| crystal | space group | method | E_f [eV atom⁻¹] |
|---|---|---|---|
| MoTeSe | P-3m1 | r2SCAN+rVV10 | -0.49 |
| SnHgAg2SeS3 | Cm, No. 8 | r2SCAN+rVV10 | -0.28 |